Simulation summary

1. a-InGaZnO<sub>4</sub> (cooling rate 3 K/ps), O atom (neighbours Zn at 1.97 Å (which has 4 O), In at 2.17 Å (6 O), Zn at 2.22 Å (5 O), In at 2.26 Å (6 O); 2.48 Å from the defect) with the most spin in its sphere at interstitial H (charge 0; as H on metal; nearest metals Zn at 1.7 Å, Zn at 1.8 Å, Ga at 2.9 Å, Zn at 3.4 Å and Zn at 3.5 Å): r²SCAN (remark: a learned potential made the glass; this form is never the stable one in HSE06) local s spin magnetization inside the PAW sphere 0.005 electrons, p contribution to the atom's net spin in its projector augmented-wave (PAW) sphere 0.183 electrons